hydroxylated α-Al2O3(0001) with a bridging OH density of 15.3 nm⁻², band of the antisymmetric C-H stretch of CH3 bonded to Si (6 modes per cell) at the reacting site before the step O-SiMe3* + ZnEt2 → O-ZnEt* + SiMe3Et (earlier: SiMe3(NMe2) binds at O-H and loses NMe2 as HNMe2), simulation cell of 1.4 nm²; rev-vdW-DF2; mean bond distance of the stretching bonds: 1.104 angstrom
(0001) face of beta-Si3N4 carrying 6.0 NH2 sites and 6.0 NH sites per nm², band of the Si-N stretch of NH2 bonded to Hf and Si (mixed with the motion of the slab's own bonds; 5 modes per cell) at the reacting site before the step N-HfCl3* + NH3 → N-HfCl2(NH2)* + HCl (earlier: HfCl4 binds at N-H and loses Cl as HCl), simulation cell of 1.5 nm²; rev-vdW-DF2; mean bond distance of the stretching bonds: 1.770 angstrom
α-cristobalite SiO2(101) with 4.9 single silanols per nm², band of the N-H stretch of NH bonded to C and Hf (one mode per cell) at the reacting site after the step O-HfCl3* + MeNH2 → O-HfCl2(NHMe)* + HCl (earlier: HfCl4 binds at O-H and loses Cl as HCl), 1.6 nm² cell; rev-vdW-DF2 (remark: the product may have lower forms); mean bond distance of the stretching bonds: 1.027 angstrom
Ru(0001), with a quarter layer of O in hcp hollows (2×2), band of the Ru-F stretch of F bonded to Ru and W (mixed with the skeletal bend at W bonded to five F and O; 2 modes per cell) at the reacting site after the step WF6 → WF5* + F*, simulation cell of 1.0 nm²; r2SCAN+rVV10 (remark: the product may have lower forms); mean bond distance of the stretching bonds: 2.221 angstrom; k∥ (Cartesian, interatomic, along the bond): 2.4 eV/Å²; share of the assigned vibration in the band: 56 %
amorphous InGaZnO4 with a surface OH density of 6.9 nm⁻², band of the Ga-O stretch of OH bonded to Ga (one mode per cell) at the reacting site after the step O-H* + O-ZnEt* → (O)2Zn* + C2H6 (earlier: ZnEt2 binds at O-H and loses Et as C2H6), simulation cell of 1.2 nm²; r2SCAN+rVV10 (remark: one small patch, and a learned potential made the glass; the product may have lower forms); mean bond distance of the stretching bonds: 1.823 angstrom; k∥ (Cartesian, interatomic, along the bond): 16.5 eV/Å²; share of the assigned vibration in the band: 74 %
hydroxylated monoclinic HfO2(001), with 7.6 bridging OH per nm², band of the O-H stretch of hydrogen-bonded OH bonded to two Hf (the higher in wavenumber of 2 such; one mode per cell) at the reacting site before the step O-H* + O-HfCl3* → (O)2HfCl2* + HCl (earlier: HfCl4 binds at O-H and loses Cl as HCl; one surface proton had also moved), 1.1 nm² cell; r2SCAN+rVV10; mean bond distance of the stretching bonds: 0.975 angstrom; k∥ (Cartesian, interatomic, along the bond): 43.1 eV/Å²; H-bond length d(H···O): 2.10 angstrom
Si(100)-(2×1), with one H on each dimer atom, band of the antisymmetric C-H stretch of CH3 bonded to O (6 modes per cell) at the reacting site after the step Si-H* + Hf(OMe)4 → Si-Hf(OMe)3* + MeOH, 1.2 nm² cell; rev-vdW-DF2 (remark: the product may have lower forms); mean bond distance of the stretching bonds: 1.104 angstrom
clean (111) surface of iridium, band of the antisymmetric C-H stretch of CH3 bonded to N (mixed with the C-H stretch of CH3 bonded to N; the 2nd highest in wavenumber of 3 such; 9 modes per cell) at the reacting site after the step Ti(NMe2)4 → Ti(NMe2)3* + NMe2*, simulation cell of 1.0 nm²; r2SCAN+rVV10 (remark: the product may have lower forms); mean bond distance of the stretching bonds: 1.098 angstrom; k∥ (Cartesian, interatomic, along the bond): 28.3 eV/Å²
bare W(110), band of the antisymmetric W-C stretch of C bonded to O and three W (mixed with the symmetric W-O stretch of O bonded to C and two W; the higher in wavenumber of 2 such; one mode per cell) at the reacting site after the step Mo(CO)6 → Mo(CO)5* + CO*, 1.1 nm² cell; rev-vdW-DF2 (remark: the product may have lower forms); mean bond distance of the stretching bonds: 2.135 angstrom
clean (110) surface of molybdenum, band of the antisymmetric Mo-N stretch of N bonded to two C and two Mo (mixed with the skeletal bend at N bonded to two C and two Mo; one mode per cell) at the reacting site before the step NMe2* + H* → HNMe2 (earlier: HNMe2 dissociates at a bond to H), simulation cell of 1.1 nm²; DFT-PBEsol; mean bond distance of the stretching bonds: 2.181 angstrom